DFT results

compound	symmetry	functional	remark	top optical phonon [cm-1]
CaMg₂O₈P₂	P3̄	WC	without LO-TO splitting	1170